{"compound": "Cu6Hf2ZrAs6", "space_group": "P-31m", "method": "r2SCAN meta-GGA", "calculated density [g/cc]": 8.337, "average nearest-neighbor distance ⟨dNN⟩ [Å]": 2.465, "a-axis length [Å]": 6.809, "c-axis length [Å]": 6.345, "mean Hf–neighbor distance (6 nearest neighbors) [Å]": 2.741, "mean Zr–neighbor distance (6 nearest neighbors) [Å]": 2.764}
{"compound": "Y3RhGa3Sn2", "system": "slab cut parallel to the (10-10) plane, thickness ≈ 12 Å, indices referred to the ordered cell, Ge substituted for the outermost Sn", "method": "r2SCAN meta-GGA", "WF [eV]": 3.16}
{"compound": "ZrWO4 (110) surface", "space_group": "I41/amd", "system": "film 7.0 angstroms in thickness", "method": "HSE06 hybrid DFT", "density of states within about 0.2 eV of the Fermi energy [states/eV per atom]": 0.235}
{"compound": "Mn4Ir3PtSn4", "space_group": "P-43m", "method": "optB88-vdW", "remark": "not the ground state; doubtful: it includes the strain energy of another functional's geometry", "enthalpy of mixing ΔH_mix from the F-43m end members MnPtSn and MnIrSn [meV per atom]": 0.808}
{"compound": "Fe12ZnInGe2", "space_group": "I4/mmm", "method": "SevenNet-l3i5 (machine-learned potential)", "G_Hill [GPa]": 47.36, "VRH-averaged elastic modulus E [GPa]": 130.7, "maximum zone-centre vibrational frequency of the computational cell [1/cm]": 274.9, "enthalpy of mixing ΔH_mix from the P4/mmm end members Fe6ZnGe and Fe6InGe [meV per atom]": 10.39, "VRH Poisson's ratio": 0.379, "polycrystalline longitudinal elastic wave velocity vl [km s⁻¹]": 5.438}
{"compound": "ordered Cs0.5Rb0.5NbN2", "space_group": "F-43m", "method": "HSEsol", "CBM effective mass [m₀]": 0.35}
{"compound": "YZn6Ga2", "space_group": "P4/mmm", "system": "Ga_{Y} (q = 0) defect, 36-atom host supercell", "method": "r2SCAN meta-GGA", "density of states within about 0.4 eV of the Fermi energy [states/eV per atom]": 0.241}
{"compound": "Nb2TiSiC4", "space_group": "P3m1", "system": "neutral C vacancy (next to 4 Nb), 32-atom cell, from the pure elements", "method": "r2SCAN meta-GGA", "defect formation energy [eV]": 0.75}